{"formula": "lithium niobate-type MgTiO₃", "case": "gadolinium substitutional on magnesium (Gd_Mg)", "xc": "r2SCAN with HSE06 band edges", "remark": "further charges may be stable; 4f levels left out", "E(+1/0) - E_VBM [eV]": 4.44, "E_CBM - E(+1/0) [eV]": 0.67}
{"formula": "ottemannite Sn₂S₃", "case": "fluorine substitutional on sulfur (F_S), site 4c at 0.28 0.25 0.71", "xc": "DFT-HSE06", "E(+1/-1) - E_VBM [eV]": 0.88, "E_CBM - E(+1/-1) [eV]": 0.45}
{"formula": "sinoite (Si₂ON₂)", "case": "gold interstitial defect (Auᵢ)", "xc": "DFT-HSE06", "remark": "further charges may be stable", "E(+1/0) - E_VBM [eV]": 3.68, "E_CBM - E(+1/0) [eV]": 2.90, "E(0/-1) - E_VBM [eV]": 4.07, "E_CBM - E(0/-1) [eV]": 2.51}
{"formula": "Ni₂Sc₂O₇", "sg": "Fd3̄m", "case": "magnesium substitutional on scandium (Mg_Sc)", "xc": "DFT-HSE06", "remark": "further charges may be stable", "E(0/-1) - E_VBM [eV]": 0.49, "E_CBM - E(0/-1) [eV]": 1.52}
{"formula": "3R-AgInO₂", "case": "missing oxygen atom (V_O)", "xc": "DD-RSH-CAM", "remark": "further charges may be stable", "E(+2/+1) - E_VBM [eV]": 0.92, "E_CBM - E(+2/+1) [eV]": 1.44, "E(+1/0) - E_VBM [eV]": 1.60, "E_CBM - E(+1/0) [eV]": 0.76}
{"formula": "monoclinic HfO₂", "case": "complex of a sulfur substitutional on oxygen and a missing hafnium atom (S_O–V_Hf)", "xc": "PBE0", "remark": "S_O–v_Hf can rearrange into a lower defect", "E(-2/-4) - E_VBM [eV]": 3.83}
{"formula": "Lu₃Ga₅O₁₂", "sg": "Ia3̄d", "case": "manganese substitutional on gallium (Mn_Ga), site 24d at 0.38 0 0.25", "xc": "DFT-HSE06", "E(+2/+1) - E_VBM [eV]": 1.39, "E_CBM - E(+2/+1) [eV]": 3.82, "E(+1/0) - E_VBM [eV]": 2.13, "E_CBM - E(+1/0) [eV]": 3.07, "E(0/-1) - E_VBM [eV]": 3.00, "E_CBM - E(0/-1) [eV]": 2.20}
{"formula": "Bi₁₂TiO₂₀", "sg": "I23", "case": "missing oxygen atom (V_O), site 8c at 0.4 0.4 0.4", "xc": "DD-RSH-CAM", "remark": "further charges may be stable", "E(+2/0) - E_VBM [eV]": 3.78, "E_CBM - E(+2/0) [eV]": 0.39}
{"formula": "chalcopyrite AgGaS2", "sg": "I-42d", "case": "Ga vacancy", "xc": "r2SCAN with HSE06 band edges", "remark": "further charges may be stable", "E(+2/+1) - E_VBM [eV]": 0.13, "E_CBM - E(+2/+1) [eV]": 2.12, "E(+1/0) - E_VBM [eV]": 0.70, "E_CBM - E(+1/0) [eV]": 1.55, "E(-2/-3) - E_VBM [eV]": 1.64, "E_CBM - E(-2/-3) [eV]": 0.61}
{"formula": "BeAs₂", "sg": "C2/c", "case": "hydrogen interstitial defect (Hᵢ)", "xc": "r2SCAN with HSE06 band edges", "remark": "further charges may be stable", "E(+1/-1) - E_VBM [eV]": 0.66, "E_CBM - E(+1/-1) [eV]": 0.35}
{"formula": "Cu₂MgSiTe₃S", "sg": "Cm", "case": "phosphorus substitutional on silicon (P_Si)", "xc": "DFT-HSE06", "E(+1/0) - E_VBM [eV]": 0.85, "E_CBM - E(+1/0) [eV]": 0.87, "E(0/-1) - E_VBM [eV]": 1.09, "E_CBM - E(0/-1) [eV]": 0.63}
{"formula": "TeSe5", "sg": "C2", "case": "F on Se's site, site 4c at 0.11 0.62 0.82", "xc": "DFT-HSE06", "E(+1/0) - E_VBM [eV]": 0.41, "E_CBM - E(+1/0) [eV]": 0.97, "E(0/-1) - E_VBM [eV]": 0.95, "E_CBM - E(0/-1) [eV]": 0.43}
{"formula": "HfZrO₄", "sg": "Pc", "case": "complex of a magnesium substitutional on hafnium and an yttrium substitutional on hafnium (Mg_Hf–Y_Hf), an ordered alloy", "xc": "DFT-HSE06", "remark": "Mg_Hf–Y_Hf can rearrange into a lower defect", "E(0/-1) - E_VBM [eV]": 0.90, "E_CBM - E(0/-1) [eV]": 4.68}
{"formula": "GaAl₃O₆", "sg": "R3̄", "case": "nitrogen substitutional on oxygen (N_O), site 18f at 0.01 0.71 0.37", "xc": "DFT-HSE06", "remark": "further charges may be stable", "E(+3/+2) - E_VBM [eV]": 1.11, "E_CBM - E(+3/+2) [eV]": 5.77, "E(+2/0) - E_VBM [eV]": 1.33, "E_CBM - E(+2/0) [eV]": 5.56, "E(0/-1) - E_VBM [eV]": 2.60, "E_CBM - E(0/-1) [eV]": 4.28}
{"formula": "β-Ca₃N₂", "case": "yttrium substitutional on calcium (Y_Ca)", "xc": "DFT-HSE06", "remark": "further charges may be stable", "E(+1/0) - E_VBM [eV]": 1.70, "E_CBM - E(+1/0) [eV]": 0.02}
{"formula": "In₂TeSe₂", "sg": "I4₁md", "case": "nitrogen substitutional on tellurium (N_Te)", "xc": "DFT-HSE06", "E(0/-1) - E_VBM [eV]": 1.46, "E_CBM - E(0/-1) [eV]": 0.75}
{"formula": "alpha-Al₂O₃", "case": "complex of a carbon substitutional on aluminum and a chlorine substitutional on oxygen (C_Al–Cl_O)", "xc": "PBE0", "remark": "C_Al–Cl_O can rearrange into a lower defect", "E(+2/+1) - E_VBM [eV]": 4.47, "E(+1/0) - E_VBM [eV]": 5.10}
{"formula": "Ca5Al2Sb6", "sg": "Pbam", "case": "Sn on Sb's site, site 4h at 0.02 0.4 0.5", "xc": "DFT-HSE06", "E(0/-1) - E_VBM [eV]": 0.32, "E_CBM - E(0/-1) [eV]": 0.31}
{"formula": "T-YTaO₄", "case": "tantalum antisite on the yttrium site (Ta_Y)", "xc": "DD-RSH-CAM", "remark": "further charges may be stable", "E(+2/+1) - E_VBM [eV]": 4.53, "E_CBM - E(+2/+1) [eV]": 2.83, "E(+1/0) - E_VBM [eV]": 5.89, "E_CBM - E(+1/0) [eV]": 1.47}
{"formula": "ZrSi2O6", "sg": "C2/c", "case": "Si vacancy", "xc": "DFT-HSE06", "E(+3/+2) - E_VBM [eV]": 0.31, "E_CBM - E(+3/+2) [eV]": 6.47, "E(+2/+1) - E_VBM [eV]": 1.74, "E_CBM - E(+2/+1) [eV]": 5.05, "E(+1/0) - E_VBM [eV]": 2.43, "E_CBM - E(+1/0) [eV]": 4.36}
{"formula": "K₂TeO₃", "sg": "P3̄", "case": "missing oxygen atom (V_O)", "xc": "DFT-HSE06", "E(+2/+1) - E_VBM [eV]": 1.89, "E_CBM - E(+2/+1) [eV]": 2.87, "E(+1/0) - E_VBM [eV]": 1.94, "E_CBM - E(+1/0) [eV]": 2.82, "E(0/-1) - E_VBM [eV]": 4.60, "E_CBM - E(0/-1) [eV]": 0.15}
{"formula": "Cu₂CdSiSe₄", "sg": "Pmn2₁", "case": "aluminum substitutional on silicon (Al_Si)", "xc": "r2SCAN with HSE06 band edges", "E(0/-1) - E_VBM [eV]": 0.07, "E_CBM - E(0/-1) [eV]": 1.50}
{"formula": "KCu4AsS4", "sg": "P21", "case": "Cu vacancy, site 2a at 0.13 0.49 0.39", "xc": "DFT-HSE06", "E(0/-1) - E_VBM [eV]": 0.13, "E_CBM - E(0/-1) [eV]": 2.12}
{"formula": "zinc-blende AlAs", "sg": "F-43m", "case": "O on As's site next to a vacancy of As", "xc": "DFT-HSE06", "remark": "the host may rearrange around O_As–v_As(+1); the host may rearrange around O_As–v_As(0); O_As–v_As can rearrange into a lower defect", "E(+1/0) - E_VBM [eV]": 0.84, "E_CBM - E(+1/0) [eV]": 1.25}